First-principles data

Crystal & Symmetry & Case & Functional & Result \\
\hline
chalcopyrite copper gallium telluride & I4̄2d & Zr_{Ga}, site fraction 1/8 & r²SCAN & lattice parameter along the a axis 6.046 Å; lattice parameter c 12.16 Å; avg. dopant–NN distance (4 neighbors) 2.795 Å; relative change in volume per atom 1.644 % \\
Ni2GeO4 & Fd-3m & B substituting for Ge, 1 in 4 & r²SCAN & lattice parameter along the a axis 8.083 Å; avg. dopant–NN distance (4 neighbors) 1.537 Å; relative change in volume per atom -5.003 % \\
rhombohedral Pb₃Sn₂Se₂Te₃ & R3m & Cl_{Se} (next to 6 Pb), 25% Cl doping & r²SCAN & lattice parameter along the a axis 4.517 Å; lattice parameter c 54.35 Å; avg. dopant–NN distance (6 neighbors) 3.215 Å; relative change in volume per atom 1.181 % \\
tetragonal Be₂CuGaTe₄ (beryllium copper gallium telluride) & I4̄2m & I_{Te}, site fraction 1/16 & r²SCAN & lattice parameter along the a axis 5.854 Å; lattice parameter c 11.82 Å; avg. dopant–NN distance (4 neighbors) 2.717 Å; relative change in volume per atom 1.451 % \\